Simulation summary

MACE-MPA-0 (machine-learned potential) run on CrNi6As [#123] finished: C44 = 81.37 GPa, VRH Poisson's ratio = 0.328, longitudinal sound velocity vl (polycrystalline) = 5.732 km s⁻¹, aggregate shear-wave velocity VS = 2.898 km s⁻¹, θD^el = 429.4 K
r²SCAN run on Co3Rh5 [P4/mmm] (remark: doubtful) finished: C44 = 149.4 GPa, VRH Poisson's ratio = 0.296, longitudinal sound velocity vl (polycrystalline) = 5.675 km s⁻¹, aggregate shear-wave velocity VS = 3.053 km s⁻¹, θD^el = 431.2 K